Task: estimate the DFT (PBEsol) result for Ba4Mg3Cd [Im-3m].
Answer: bulk modulus K 19 GPa

Q: What does HSE06 hybrid DFT give for Si-site Ir (Ir_{Si}) (site 1 of 2) in keatite (SiO2) [P43212] (sublattice concentration 1/12) (remark: doubtful: the run may have ended in a false, metastable or unconverged electronic or spin state)?
A: The energy of substitution is 10.08 eV.

Task: estimate the sX-LDA result for HPbOI(0 1 0) surface [Pnma] (slab thickness = 8.3 Å).
Answer: computed VBM–CBM gap 3.38 eV

Task: estimate the SOGGA result for Ni-site Be (Be_{Ni}) in BaNiO3 [P63mc] (sublattice concentration 1/6) (remark: doubtful: it includes the strain energy of another functional's geometry).
Answer: energy of substitution -0.59 eV

Q: What does DFT (PBEsol) give for Cr4Fe [I4/m]?
A: The D(E) averaged from about 0.4 eV below to about 0.4 eV above EF is 1.175 states/eV per atom, the spin polarisation of the electronic states near the Fermi level is 19.44 % and the maximum local spin moment is 1.195 μ_B.

Task: estimate the r2SCAN meta-GGA result for the (10-10) surface of ScZrN2 [R-3m] (9.2 Å film).
Answer: γ_surf 3.02 J m⁻²

Task: estimate the PET-OMat-S (machine-learned potential) result for Cu-site Ag (Ag_{Cu}) (8-fold site) in YCu3Ga2 [Cmmm] (sublattice concentration 1/18).
Answer: energy of substitution 0.42 eV

Task: estimate the SevenNet-l3i5 (machine-learned potential) result for CsAg2BrCl2 [Cmcm].
Answer: GH 4.14 GPa, isotropic Young's modulus in the Voigt–Reuss–Hill (VRH) scheme 10.68 GPa, highest zone-center phonon frequency of the computed cell 218.9 cm-1, ΔE_mix vs. Cmcm CsAg2Br3 and Cmcm CsAg2Cl3 -3.909 meV per atom, ν (Hill average) 0.289 and speed of sound (longitudinal, polycrystalline) 1.869 km/s

Q: What does DFT (PBEsol) give for Cu substituting for Co in Mn2CoZn [P4mm] (1 in 8) (remark: doubtful)?
A: The a-axis lattice constant is 2.825 Å, the cell parameter along the c axis is 5.705 Å, the average distance from the dopant site to its 14 nearest neighbors is 2.625 Å and the ΔV_atom/V_atom is 0.031 %.

Task: estimate the r2SCAN meta-GGA result for Zn-site Li (Li_{Zn}) in La3Zn2Ga [P4/mmm] (sublattice concentration 1/8).
Answer: a-axis lattice constant 3.746 Å, cell parameter along the c axis 11.44 Å, average distance from the dopant site to its 8 nearest neighbors 3.359 Å and ΔV_atom/V_atom 0.742 %

Q: What does HSE06 hybrid DFT give for Sb-site Sn (Sn_{Sb}) in In7As5Sb2 [C2/m] (sublattice concentration 1/4)?
A: The D(E) averaged from about 0.4 eV below to about 0.4 eV above EF is 0.422 states/eV per atom.

Task: estimate the MACE-MPA-0 (machine-learned potential) result for Ba2Ti3Se8 [C2/m].
Answer: cell volume per atom 28.8 Å^3/atom

Task: estimate the DFT (PBEsol) result for Mg3RhCu2(10-10) surface [P-3m1] (slab thickness = 15.2 Å).
Answer: D(E) averaged from about 0.2 eV below to about 0.2 eV above EF 0.414 states/eV per atom

Task: estimate the BEEF-vdW result for Hf3TiZn [Cmcm] (remark: doubtful: it includes the strain energy of another functional's geometry).
Answer: enthalpy of formation -0.03 eV/atom

Q: What does MACE-MPA-0+D3(BJ) (machine-learned potential) give for a neutral missing O atom (V_{O}) (next to 4 Mg and 2 Zn) in Mg3ZnO4 [C2/c] (32-atom simulation cell, with respect to the elemental phases)?
A: The energy of formation is 6.34 eV.

Task: estimate the DFT (PBEsol) result for Mn2CoAl [P4mm] (remark: doubtful).
Answer: D(E) averaged from about 0.2 eV below to about 0.2 eV above EF 0.349 states/eV per atom, average vF 1.968 10⁵ m/s, spin polarisation of the electronic states near the Fermi level 77.69 %, GH 124.3 GPa, isotropic Young's modulus in the Voigt–Reuss–Hill (VRH) scheme 306.8 GPa and C11 313.3 GPa

Q: What does DFT-LDA give for a neutral missing C atom (Va_{C}) (next to 3 V and 3 Zr) in ZrV3C4 [R-3m] (32 atoms per supercell)?
A: The D(E) averaged from about 0.4 eV below to about 0.4 eV above EF is 0.505 states/eV per atom.

Task: estimate the HSE06 hybrid DFT result for Sc2AlN [P63/mmc].
Answer: bulk modulus K 116 GPa

Q: What does PBEsol+D3(BJ) give for P-site Pb (Pb_{P}) in a sheet of LiAlP2S6 (sublattice concentration 1/8)?
A: The net spin magnetic moment per cell is 0.978 μ_B and the maximum local spin moment is 0.117 μ_B.

Task: estimate the HSE06 hybrid DFT result for BaIrIn2(1 1 0) surface [Cmcm] (slab thickness = 12.3 Å).
Answer: computed VBM–CBM gap 0.00 eV

Task: estimate the TASK result for Cd2HgSSe2(1 0 0) surface [I-4m2] (slab thickness = 6.4 Å).
Answer: electron affinity 3.64 eV

Task: estimate the rigid-ion Morse (force field) result for BaSr5O6 [C2/m].
Answer: GH 38.72 GPa, isotropic Young's modulus in the Voigt–Reuss–Hill (VRH) scheme 98.45 GPa, ν (Hill average) 0.271, speed of sound (longitudinal, polycrystalline) 4.839 km/s, transverse elastic wave velocity in the polycrystal 2.711 km/s and ΘD (elastic) 345.1 K

Q: What does rVV10 give for neutral Te on the Sb site (Te_{Sb}) (site 2 of 5) in ScSb5Se3Te6 [P1] (30-atom simulation cell, with respect to the elemental phases)?
A: The energy of formation is 0.94 eV.

Task: estimate the DFT-LDA result for neutral Sn on the Cu site (Sn_{Cu}) in CoCuSn2 [P-6m2] (32-atom simulation cell, with respect to the elemental phases) (remark: doubtful: it includes the strain energy of another functional's geometry).
Answer: energy of formation 0.39 eV

Q: What does HSE06 hybrid DFT give for Te-site Cl (Cl_{Te}) (site 1 of 2) in W3Se2Te4 [P-6m2] (sublattice concentration 1/16)?
A: The computed largest energy gap near the Fermi level is 0.294 eV and the computed HOMO-LUMO energy gap ΔEHL is 0.000 eV.

Task: estimate the r2SCAN meta-GGA result for the (10-10) surface of MoPt5 [P-62m] (16.6 Å film).
Answer: D(E) averaged from about 0.2 eV below to about 0.2 eV above EF 1.087 states/eV per atom

Q: What does r2SCAN meta-GGA give for RbBaHgBi [F-43m]?
A: The mh* (harmonic average over directions) is 0.406 m0.

Task: estimate the DFT (PBEsol) result for ScAl2Si2 [P-3m1].
Answer: bulk modulus K 86 GPa

Q: What does WC give for SiC(0 1 0) surface [Cm] (slab thickness = 4.4 Å)?
A: The valence band maximum below the vacuum level is 4.92 eV.
In the lab, SiC (cubic, F-43m) shows an ionisation energy of 7 eV (photoemission threshold).

Q: What does r2SCAN meta-GGA give for V5Se2S2 [C2/m]?
A: The cell volume per atom is 14.9 Å^3/atom.

Task: estimate the DFT (PBEsol) result for Mn2B(0 1 0) surface [Fddd] (slab thickness = 3.5 Å) (remark: doubtful).
Answer: D(E) averaged from about 0.2 eV below to about 0.2 eV above EF 0.870 states/eV per atom, spin polarisation of the electronic states near the Fermi level 6.83 % and maximum local spin moment 2.830 μ_B

Task: estimate the HLE16 result for β-Co2As2O7(1 1 0) surface [C2/m] (slab thickness = 9.9 Å).
Answer: maximum local spin moment 2.601 μ_B